Computed values

Task: estimate the r2SCAN meta-GGA result for Fr2AgAsCl6 (space group Fm-3m).
Answer: directionally averaged hole effective mass (harmonic mean) 0.428 mₑ

Task: estimate the r2SCAN meta-GGA result for Na4BaSr3As4 (space group P-43m) (remark: doubtful).
Answer: directionally averaged hole effective mass (harmonic mean) 1.653 mₑ